Simulation summary

[PBEsol + harmonic transition-state theory on rescaled r²SCAN geometries and vibrations] Al (space group Fm-3m), F interstitial migration, P_HF = P_H2 = 1 bar, hypothetical dilute solution with compound formation suppressed (remark: not checked against measurements): common logarithm of the permeability coefficient in atoms per metre per second at 100 °C = 2.7, common logarithm of the permeability coefficient in atoms per metre per second at 400 °C = 9.6, common logarithm of the permeability coefficient in atoms per metre per second at 800 °C = 12.9
[r²SCAN+rVV10 + harmonic transition-state theory on rescaled r²SCAN geometries and vibrations] TiSi2 (space group Fddd), Br interstitial migration, stable configuration: substitutional Br plus the Si it ejects, parallel to [001], the direction of highest diffusivity, shortest cell edge a, longest c, in 1 bar HBr and an equal pressure of H2, treated as a dilute solid solution with no compound phases forming (remark: not checked against measurements; the small cell strains the saddle, raising its energy): common logarithm of the permeability coefficient in atoms per metre per second at 100 °C = -74.3, common logarithm of the permeability coefficient in atoms per metre per second at 400 °C = -33.7, common logarithm of the permeability coefficient in atoms per metre per second at 800 °C = -14.8